{"compound": "ordered Ga0.2Al0.8", "system": "slab model of the (001) surface, slab thickness ca. 12 Å, Miller indices {311} in the underlying cubic lattice, Tl substitution at the outermost Al positions", "method": "MS2", "density of states within about 0.2 eV of the Fermi energy [states/eV per atom]": 0.360}
{"compound": "GeSnO4", "space_group": "P21/c", "system": "(001) surface, 10.3 Å film", "method": "PBE+D3", "IP [eV]": 7.20}
{"compound": "zinc blende FeN", "system": "(110) surface, 6.0 Å thin film", "method": "PET-OMat-S (machine-learned potential)", "surface energy γ [J m-2]": 1.37}
{"compound": "Bi3SbS6", "system": "nanosheet", "method": "PBE+D3(BJ)", "remark": "doubtful", "IP [eV]": 5.47}
{"compound": "Pd2Ni3", "space_group": "I4/mmm", "method": "PBE", "mean atomic volume [A^3/atom]": 12.8}
{"compound": "half-Heusler TaFeSb", "space_group": "F-43m", "system": "(110) surface, 14.7 Å film", "method": "PBEsol", "remark": "doubtful: it includes the strain energy of another functional's geometry", "surface energy γ [J m-2]": 2.35}
{"compound": "RbYCdN2", "space_group": "P222", "method": "PBEsol", "lattice constant a [Å]": 5.894, "unit-cell parameter b [Å]": 6.119, "c lattice constant [Å]": 6.680, "density [g/cc]": 4.339, "⟨dNN⟩ [Å]": 2.473, "Rb–neighbour distance averaged over the 6 closest atoms [Å]": 3.263}
{"compound": "Hf5Si3", "space_group": "P6_3/mcm", "system": "point defect V_Hf^× (15-fold site), simulation box of 32 atoms", "method": "PBE", "mean outward NN displacement Δr around the defect [Å]": 0.004, "largest displacement of a host atom [Å]": 0.087}
{"compound": "InGa2PSb2", "space_group": "P3m1", "system": "point defect Ga_Sb^× (next to 3 Ga and 1 In), simulation box of 24 atoms", "method": "PBE", "mean outward NN displacement Δr around the defect [Å]": -0.154, "largest displacement of a host atom [Å]": 0.252}
{"compound": "Cu2Sb-type MnAlGe", "space_group": "P4/nmm", "system": "(100) surface, 9.6 Å thin film", "method": "LDA", "density of states within about 0.2 eV of the Fermi energy [states/eV per atom]": 0.557, "spin polarisation near the Fermi level [%]": -11.96, "maximum atom-resolved spin moment [μ_B]": 3.013}
{"compound": "InGa2As3", "space_group": "Cmc2_1", "system": "(010) surface, 10.6 Å thin film", "method": "HSE06@PBE", "theoretical band gap [eV]": 1.45}
{"compound": "MgZn2O3", "space_group": "Cm", "system": "point defect In_Zn (site 1 of 4), with 25% indium", "method": "PBEsol", "lattice constant a [Å]": 12.14, "unit-cell parameter b [Å]": 3.313, "c lattice constant [Å]": 7.795, "avg. dopant–NN distance (4 neighbors) [Å]": 2.141, "relative change in mean atomic volume [%]": 7.057}
{"compound": "ordered Ge2.5Si0.5N4", "space_group": "I-4", "system": "point defect Cu_i^×, vs. pure elements, 28 atoms/cell", "method": "PBE", "remark": "doubtful: it includes the strain energy of another functional's geometry", "ΔEf [eV]": 6.46}
{"compound": "In2Te3", "space_group": "R-3m", "system": "point defect Bi_Te (6-fold site), on 1 of 21 sublattice sites", "method": "PBE+D3(BJ)", "lattice constant a [Å]": 4.285, "avg. dopant–NN distance (6 neighbors) [Å]": 3.134, "relative change in mean atomic volume [%]": -0.028}
{"compound": "K3Na2Cl5", "space_group": "Immm", "method": "LDA", "harmonic mean of the directional hole effective masses [m0]": 1.764}
{"compound": "InGaAl2O6", "space_group": "R3", "method": "GW (G0W0@PBE)", "theoretical band gap [eV]": 5.16}